## Al3 Ru2 [I4/mmm], V_Al–Br complex, energetically preferred site on the aluminum sublattice, bromine adjacent to 5 Ru and 5 Al
r²SCAN+rVV10 on rescaled r²SCAN geometries results
remark: not checked against measurements; the small cell strains the interstitial, raising its energy
interstitial Br–vacancy binding energy without zero-point correction (positive = attractive): 6.20 eV
E_b(Br–vacancy) for interstitial Br (positive = bound, incl. r²SCAN ZPE): 6.21 eV

## AuAl2 [Fm-3m], Br trapped at a vacancy of Al, Br next to 4 Au and 6 Al
RPBE on rescaled r²SCAN geometries results
remark: not checked against measurements; the lowest interstitial has a host atom off its site, which may take a high barrier to reach; in the undisturbed crystal it would dissolve less, bind to vacancies much more strongly and perhaps move faster
interstitial Br–vacancy binding energy without zero-point correction (positive = attractive): 2.27 eV
E_b(Br–vacancy) for interstitial Br (positive = bound, incl. r²SCAN ZPE): 2.27 eV

## nickel monosilicide [Pnma], V_Si–Br complex, Br coordinated by 6 Ni and 2 Si
r²SCAN+rVV10 on rescaled r²SCAN geometries results
remark: not checked against measurements; the small cell strains the interstitial, raising its energy
interstitial Br–vacancy binding energy without zero-point correction (positive = attractive): 4.13 eV
E_b(Br–vacancy) for interstitial Br (positive = bound, incl. r²SCAN ZPE): 4.13 eV

## zirconium nitride [Fm-3m], V_Zr–Br complex, Br coordinated by 6 N and 4 Zr
RPBE on rescaled r²SCAN geometries results
remark: not checked against measurements; the small cell strains the interstitial, raising its energy
interstitial Br–vacancy binding energy without zero-point correction (positive = attractive): 4.18 eV
E_b(Br–vacancy) for interstitial Br (positive = bound, incl. r²SCAN ZPE): 4.19 eV